DFT results

We ran r2SCAN+rVV10//rev-vdW-DF2 on cyclo[CCCHCHCH]* + * → cyclo[CCCCHCH]* + H* on Ti<sub>5</sub>Si<sub>3</sub>(0001) (Si/Ti-terminated) (remark: the same calculation in rev-vdW-DF2 missed its lab check; run without spin, with rev-vdW-DF2's change with spin added; the program warned about an electronic state) and found that its forward activation barrier from the adsorbed reactant is 1.36 eV.
We ran optB88-vdW//rev-vdW-DF2 on the dissociation of adsorbed CH<sub>3</sub>CNCH(CH<sub>2</sub>)CH<sub>2</sub> into adsorbed CH<sub>2</sub>CH(CH<sub>2</sub>)N and CH<sub>3</sub>C on the Al-terminated NiAl(100) surface (remark: the same calculation in rev-vdW-DF2 missed its lab check) and found that its forward activation barrier from the adsorbed reactant is 0.53 eV.
We ran rev-vdW-DF2 on the reaction Al(acac)I* → AlI* + acac* on Al/Cu-terminated θ-CuAl2(101) (acac: acetylacetonate) (remark: this method missed its lab check) and found that its forward activation barrier from the adsorbed reactant is 1.22 eV.
When the surface reaction CH<sub>3</sub>CH(CH<sub>3</sub>)OH(ads) → CH<sub>3</sub>CH(CH<sub>3</sub>)O(ads) + H(ads) on Cp-covered Rh(111) (1.9 Cp nm⁻²) (surface cell area 1.57 nm²) is calculated with r2SCAN+rVV10//rev-vdW-DF2 (remark: the same calculation in rev-vdW-DF2 missed its lab check on clean surfaces' barriers; the slab's lower magnetic state isn't used), the forward activation barrier from the adsorbed reactant is 0.59 eV.
When the reaction Ir(C2H4)2(acac)* → Ir(C2H4)2* + acac* on Ir(211) precovered with 1.6 acac per nm² (1.82 nm² cell, acac: acetylacetonate) is calculated with r2SCAN+rVV10//rev-vdW-DF2 (remark: the same calculation in rev-vdW-DF2 missed its lab check on clean surfaces' barriers; the layer has a lower arrangement that the search missed; the layer rearranges into a higher form than its reference, and a lower one may exist; the search may have missed a lower arrangement of the layer; DFT didn't follow the whole path), the forward activation barrier from the adsorbed reactant is 0.12 eV, the energy of the activated complex relative to the reactant in the gas phase is -2.62 eV and the transition-state destabilisation relative to the clean surface, both energies referenced to the gas (positive = less stable) is 1.13 eV.
We ran r2SCAN+rVV10//rev-vdW-DF2 on the surface reaction Al(CH<sub>3</sub>)<sub>2</sub>ClI* → Al(CH<sub>3</sub>)<sub>2</sub>I* + Cl* on aluminum-terminated D023-ZrAl<sub>3</sub>(110) (remark: the same calculation in rev-vdW-DF2 missed its lab check) and found that its forward activation barrier from the adsorbed reactant is 0.62 eV.
We ran optB88-vdW//rev-vdW-DF2 on the loss of one H atom from adsorbed CH<sub>2</sub>N to the Al/Ru-terminated RuAl(110) surface, leaving HCN* and H* (remark: the same calculation in rev-vdW-DF2 missed its lab check) and found that its forward activation barrier from the adsorbed reactant is 0.89 eV.
We ran RPBE//rev-vdW-DF2 on the reaction Ru(C6H6)(chd)* → Ru(cyclo[CH2CHCHCHCHCH])(C6H6)* + H* on Ru(10-15) (chd: 1,3-cyclohexadiene) (remark: an adsorbate's ring lies on the surface, and has nearly left its metal; DFT didn't follow the whole path) and found that its forward activation barrier from the adsorbed reactant is 0.61 eV.